Calculated properties

mono-Cl-terminated Si(100)-(2×1) (one Cl bonded to each dimer atom), etch step (*Si)SiCl3 + Cl(g) → *Si• + SiCl4(g) (Cl• breaking the last Si-Si back bond; once the site has reacted with 2 Cl2), simulation cell with a 1.18 nm² cross-section parallel to the surface
functional: transition-state theory on rev-vdW-DF2//r2SCAN+rVV10
remark: r2SCAN+rVV10 missed its lab check on barriers; includes the strain of a crowded layer; semilocal DFT tends to lower or remove radicals' barriers
log10 of the rate constant (s⁻¹) from the adsorbed state at 25 °C: 6.8
log10 of the rate constant (s⁻¹) from the adsorbed state at 250 °C: 9.2
log10 of the rate constant (s⁻¹) from the adsorbed state at 600 °C: 10.5

α-cristobalite SiO₂(101) surface with 4.9 single silanol groups/nm², reaction O-H* + InCl3 → O-InCl2* + HCl (first ligand exchange), calculated in a cell of 1.63 square nanometers
functional: transition-state theory on HSE06-D3(BJ)//r2SCAN+rVV10 with a CCSD(T) cluster correction
remark: r2SCAN+rVV10 missed its lab check on barriers; the products lie above the transition state
log10 of the rate constant (s⁻¹) for reaction from the adsorbed state at 100 °C: 3.0
log10 of the rate constant (s⁻¹) for reaction from the adsorbed state at 200 °C: 4.9
log10 of the rate constant (s⁻¹) for reaction from the adsorbed state at 300 °C: 6.1
log10 of the rate constant (s⁻¹) for reaction from the adsorbed state at 400 °C: 7.0

Cl-covered Si(001)-2×1, strained by −1.5% in its plane, reaction Ge (second layer) + Si (top layer) → Ge (top layer) + Si (second layer) (direct exchange between the top two layers; the two bonded atoms swap places directly, with no adatom or vacancy to help), 2.29 nm² cell
functional: transition-state theory on HSE06-D3(BJ)//r2SCAN+rVV10
remark: not checked against measurements
lg(k/s⁻¹) at 400 °C: -13.9
lg(k/s⁻¹) at 600 °C: -7.6
lg(k/s⁻¹) at 800 °C: -3.6
lg(k/s⁻¹) at 1000 °C: -0.9